DFT results

| Crystal | System | Method | Remark | Result |
|---|---|---|---|---|
| clean Si(001)-2×1 | band of the Ge-B stretch of BH2 bonded to two Ge (mixed with the skeletal bend at Ge bonded to B, Ge and two Si; the lower in wavenumber of 2 such; one mode per cell) at the reacting site after the step BH3(g) → BH2* + H* (at the two atoms of one dimer (bare Ge and bare Ge)), 2.4 nm² cell | rev-vdW-DF2 | the product may have lower forms | harmonic vibrational wavenumber ν̃ 327 1/cm |
| (101) surface of α-cristobalite SiO$_{2}$ with 4.9 NH$_{2}$ groups per nm² | band of the Si-N stretch of NH2 bonded to Si (mixed with the motion of the slab's own bonds; 3 modes per cell) at the reacting site before the step N-H* + Hf(NEtMe)4 → N-Hf(NEtMe)3* + HNEtMe, slab model with a cell area of 1.6 nm² | DFT-PBEsol | such values missed their lab check in r2SCAN+rVV10; one of several forms of this termination | intensity-weighted mean harmonic frequency 868 1/cm |
| β-Si$_{3}$N$_{4}$(0001) with NH$_{2}$ and NH coverages of 6.0 and 6.0 nm⁻² | band of the bend of CH bonded to two C and Hf (the 2nd highest in wavenumber of 5 such; 3 modes per cell) at the reacting site after the step N-H* + Hf(MeCp)2Me(OMe) → N-Hf(MeCp)2(OMe)* + CH4, slab model with a cell area of 1.5 nm² | rev-vdW-DF2 | such values missed their lab check in r2SCAN+rVV10; the product may have lower forms | intensity-weighted mean harmonic frequency 1228 1/cm |